Computed values

Q: What does r2SCAN meta-GGA give for MnGa₃Nb₁₂O₃₅F (space group P1)?
A: The bulk modulus B is 99 GPa.

Q: What does r2SCAN meta-GGA give for Ag₂CuSeBr₂ (space group Imm2)?
A: The bulk modulus B is 36 GPa.

Q: What does r2SCAN+rVV10 give for YGaSe₂ (space group R3̄m)?
A: The bulk modulus B is 43 GPa.

Q: What does r2SCAN+rVV10 give for ThZnAsN (space group P4/nmm)?
A: The bulk modulus B is 87 GPa.

Task: estimate the r2SCAN meta-GGA result for LaCuAl₃ (space group I4mm).
Answer: bulk modulus B 86 GPa

Task: estimate the r2SCAN meta-GGA result for CsSc₄Zr₂N₇ (space group R3̄m).
Answer: bulk modulus B 168 GPa

Task: estimate the r2SCAN meta-GGA result for Sr2TaN3 (space group C2/c).
Answer: bulk modulus B 76 GPa

Q: What does r2SCAN meta-GGA give for YVO4 (space group I41/amd)?
A: The bulk modulus B is 139 GPa.
In experiments on YVO4 (I41/amd), the bulk modulus is 138 GPa.

Q: What does r2SCAN meta-GGA give for Sc₄CoSb₄ (space group P4̄3m)?
A: The bulk modulus B is 77 GPa.

Q: What does r2SCAN+U give for CaNi₃O₆ (space group P6₃22)?
A: The bulk modulus B is 119 GPa.

Task: estimate the r2SCAN meta-GGA result for BaAc2Al2TiO9 (space group P3m1).
Answer: bulk modulus B 192 GPa

Task: estimate the r2SCAN meta-GGA result for Ni3GaSi5 (space group C2/c).
Answer: bulk modulus B 163 GPa

Q: What does r2SCAN+rVV10 give for YNb₄Se₈ (space group P6₃/mmc)?
A: The bulk modulus B is 67 GPa.

Task: estimate the r2SCAN+rVV10 result for YTiSb (space group P4/nmm).
Answer: bulk modulus B 91 GPa

Q: What does r2SCAN meta-GGA give for CaAl₂C₂ (space group P3̄m1)?
A: The bulk modulus B is 132 GPa.

Q: What does r2SCAN meta-GGA give for Ba₄Al₆O₁₃ (space group I4̄3m)?
A: The bulk modulus B is 87 GPa.